First-principles data

[MS2] BiGa2Sb (space group #115) (remark: doubtful: it includes the strain energy of another functional's geometry): ΔE_mix vs. F-43m GaSb and F-43m GaBi = 8.993 meV/atom
[HSE] BiGa4Sb3 (space group #215) (remark: doubtful: it includes the strain energy of another functional's geometry): ΔE_mix vs. F-43m GaSb and F-43m GaBi = 5.699 meV/atom